Simulation summary

Within CCSD(T) embedded in RPA+, O vacancy migration in bixbyite Sc2O3 (charge state +2) (remark: not checked against measurements) is found to have a migration barrier (one hop, over the shortest distance, 2.73 Å) of 1.00 eV.
Migration of the Ta interstitial in zinc-blende ZnTe (charge state +1, unpaired electrons: 2) was studied in RPA+ on HSE06's orbitals (remark: The search reached its limit of time before it had tried every likely hop, so a lower path is likelier than usual; this method missed its lab check), where its migration barrier (in all three dimensions) equals 1.28 eV.
Within r²SCAN, migration of the Co interstitial in bulk 2H-WSe2 (charge state 0, unpaired electrons: 1) (remark: At the lowest form or the saddle a carrier is only weakly bound, and spreads over much of the supercell) is found to have a migration barrier (within the (0 0 1) plane) of 1.01 eV and a upper bound on the migration barrier (in all three dimensions) of 2.03 eV.
Migration of the Fe interstitial in rhombohedral AlLaO3 (charge state +3, unpaired electrons: 3) was studied in r²SCAN, where its migration barrier (along [1 2 -1]) equals 2.13 eV and its upper bound on the migration barrier (in all three dimensions) equals 2.23 eV.
Within r²SCAN, Ta migration by the interstitial mechanism in SnO2 [P42/mnm] (rutile, charge +3) (remark: At the lowest form or the saddle a carrier is only weakly bound, and spreads over much of the supercell) is found to have a migration barrier (within the (0 0 1) plane) of 1.83 eV and a upper bound on the migration barrier (in all three dimensions) of 2.30 eV.
Within CCSD(T) embedded in RPA+, migration of the Cl interstitial in bulk 2H-WS2 (charge state +1) (remark: In this method r2SCAN's two structures are level within 0.03 eV, so they probably aren't its own minimum and saddle, and its own barrier may be higher; The program warned of gap_may_close; this method missed its lab check) is found to have a migration barrier (within the (0 0 1) plane) of 0.00 eV.
Within RPA+ on HSE06's orbitals, Cl vacancy migration in rock-salt NaCl (charge state +1) is found to have a migration barrier (one hop, over the shortest distance, 3.97 Å) of 0.81 eV.
V(Si)-mediated P(Si) diffusion in 3C-SiC (charge state 0, unpaired electrons: 1) was studied in RPA+ on HSE06's orbitals (remark: The program warned of lost_moment; this method missed its lab check), where its migration barrier (in all three dimensions) equals 5.14 eV.